Computed values

When an Au-on-Si substitution (Au_Si) in amorphous SiO (atomic ratio Si:O = 33.3:66.7) (site-averaged) is calculated with hybrid DFT (HSE06) (remark: this method missed its lab check; a learned potential made the glass; HSE06 spreads holes too much in silica; often inside a band), the ε_vert(-1→-2) − E_VBM is 7.82 eV and the vertical CTL (-1 → -2) depth from the CBM is -0.32 eV.
When amorphous ITZO (Zn:In:Sn = 52:25:23) is calculated with DFT (r2SCAN) (remark: a learned potential made the glass), the static k value is 13.844.
When amorphous indium zinc magnesium oxide (Zn/(In+Zn+Mg) = 0.4, Mg/(In+Zn+Mg) = 0.18) is calculated with DFT (r2SCAN) (remark: a learned potential made the glass), the static k value is 12.337.
We ran r2SCAN with HSE06's shift on amorphous Si–As–Te (22 at.% Si, 8 at.% As and 70 at.% Te) (remark: a learned potential made the glass) and found that its n (λ = 1550 nm) is 3.727.